First-principles data

Task: estimate the HSE06 hybrid DFT result for Mg on In's site in InAsSe3 (C2/m) (remark: further charges may be stable).
Answer: (-/0) CTL above the VBM 0.18 eV and (-/0) CTL below the CBM 0.69 eV